First-principles data

Within RPBE, Mg at the Σ3 (112)[1-10] symmetric tilt grain boundary (coherent twin) in bcc W (1.36 solute atoms per nm²) (remark: the same calculation in r2SCAN missed its lab check) is found to have a segregation energy from its most stable site in bulk W (negative if bound) (most stable site) of -0.07 eV.